{"compound": "TiCpCl3 adsorbed on Al-terminated Al3Ti(110) precovered with 5.0 C2H5 per nm²", "system": "1.4 nm² cell", "method": "rev-vdW-DF2", "maximum Ti-C bond length within the adsorbate [angstrom]": 2.37, "C-C bond length of the adsorbed species [angstrom]": 1.42, "d(Ti–Cl) in the adsorbate [angstrom]": 2.23}